Within LDA, Ca2HgF6 (Immm) is found to have an average volume per atom of 13.0 Å^3/atom. Within SevenNet-l3i5 (machine-learned potential), CuNiGe4 (R-3m) is found to have a stiffness matrix element C44 of 12.56 GPa, a Poisson's ratio from the Hill-averaged bulk and shear moduli of 0.445, a longitudinal acoustic velocity (polycrystalline average) of 3.788 km s⁻¹, a S-wave velocity of the polycrystalline material of 1.195 km s⁻¹ and a Debye temperature derived from elastic moduli of 159.5 K. CaAuCu (Imm2) was studied in HSE06, where its average volume per atom equals 20.9 Å^3/atom. Within r²SCAN, SrPb2O2F2 (C2/m) is found to have a computed min. direct gap of 2.803 eV. Y3FeZn2 (P4/mmm) was studied in HSE06 (remark: doubtful: the cell isn't fully relaxed), where its stiffness matrix element C44 equals 42.27 GPa and its largest local spin magnetic moment μ_spin equals 2.870 μB. RuNi2Cu (P-6m2) (uniaxially strained by -1.5% along [1-100]) was studied in r2SCAN+rVV10, where its N(E) within ~0.2 eV of E_F equals 0.989 states/eV per atom, its ⟨v_F⟩ equals 3.451 10⁵ m/s, its direction-averaged Drude plasma frequency equals 6.203 eV, its direction-averaged ρλ equals 6.414 10⁻¹⁶ Ω m², its ΔE vs. the undeformed cell equals 2.014 meV per atom and its σ (uniaxial, tension positive) equals -3.885 GPa. Within PET-MAD-S 1.6 (machine-learned potential), LiInP (P-3m1) is found to have an average volume per atom of 21.0 Å^3/atom. ordered Si0.5Sn0.5 (P-6m2) (under 1 GPa) was studied in r²SCAN, where its average volume per atom equals 26.7 Å^3/atom. CsNO2 (Cm) was studied in PBEsol+D3(BJ), where its lowest Γ-point phonon frequency excluding acoustic modes (imaginary reported as negative) equals 54.22 1/cm. Sc3In2AlN6 (P-3m1) was studied in HISS, where its computed min. direct gap equals 4.188 eV. B3N2P (I-4m2) was studied in PET-OMat-S (machine-learned potential), where its average volume per atom equals 7.7 Å^3/atom. Ca2RhCuGa (Imm2) was studied in r2SCAN+SOC, where its N(E) within ~0.2 eV of E_F equals 0.469 states/eV per atom. Within r²SCAN, Nb6Pt3CuNi2 (C2/m) (under 5 GPa) is found to have a computed band gap E_g of 0.00 eV. Y3ZnHgIn (I4/mmm) was studied in r2SCAN+SOC, where its N(E) within ~0.4 eV of E_F equals 0.680 states/eV per atom and its formation energy referenced to the P4/mmm phases of Y3Zn2In and Y3Hg2In equals 7.792 meV per atom. Within HSE06, Sr2HfO4 (Pbam) ((001) biaxial strain, ε_∥ = +3%, ε_⊥ = 0) is found to have a computed min. direct gap of 4.928 eV, a ΔE vs. the undeformed cell of 21.58 meV per atom and an average in-plane stress (σ_xx + σ_yy)/2 (tensile > 0) of 7.178 GPa. Within r²SCAN, Ti2Al (I4/mcm) is found to have an average volume per atom of 17.0 Å^3/atom.